compound	symmetry	case	theory	remark	calculated bandgap energy [eV]	experiment
4H-ZnS	-	5 GPa	r²SCAN	-	3.02	ZnS (4H, P63mc) at ambient pressure: band gap 3.85 eV
Pb₃GeS₄	#38	-	r²SCAN0+SOC	-	1.96	-
ScRbTe₂	#194	in the unit cell of RbYTe₂	HSE	-	1.97	-
PdAg₂Cu	#139	-	r²SCAN	-	0.00	-
ZnMgSi₂Sb₄	#82	-	HISS	-	1.37	-
AgKF₂	#194	-	r²SCAN+D3(BJ)	-	2.10	-
YLi₃As₂	#164	-	PBE0	-	1.27	-
TiSn2Se6	C2/m	on the lattice of HfSn2Se6	HSE06+D3(BJ)	-	0.51	-
InScN₂	#160	(0001) biaxial strain, ε = -1%	r²SCAN	-	1.63	-
PdKRbBr₄	#47	-	DFT-LDA	-	1.10	-
MoV₄	#166	8 GPa	AM05	-	0.00	-
In₄Ba₃O₉	#148	-	GW (G0W0@HSE06)	-	3.40	-
Cs2Ca2AsBi	P4mm	-	DD-r²SCANH	-	2.22	-
AlGa₃InN₅	#160	(0001) biaxial strain, ε = +1.6%	r²SCAN	-	1.16	-
Mo₅Nb₂Ta	#139	in the unit cell of TaW₂Mo₅	v2-sregTM	-	0.00	-
Zn₄ScCa	#216	in the unit cell of CaYZn₄	N12	-	0.00	-
BiOsBa₂O₆	#148	+1.5% strain along the [1-100] axis, no transverse cell relaxation	rev-vdW-DF2	not the ground state	0.23	-
Zn8SeTe7	P3m1	-3% biaxial strain in the (10-10) plane	GGA-PBEsol	-	0.60	-
cubic Tl₂SiF₆	-	-	HSE	-	6.26	-
Ga₃InAs₄	#8	-	optB88-vdW	-	0.00	In0.25Ga0.75As (alloy, F-43m): band gap 1.18 eV (film, strained on GaAs, optical measurement)
Ag₂SrSe₂	#164	-	HSE	-	1.45	-
GaAu2Cu9	P-3m1	-	HSE	-	0.00	-
NaNCO	#160	-	PBE0	-	6.69	-
TiHfO₄	#141	in the unit cell of HfSiO₄	r²SCANh	-	5.48	TiHfO4 (orthorhombic, Pbcn): optical gap 3.42 eV (nanostructure, nanocrystalline sputtered film, allowed indirect transition, optical transmission)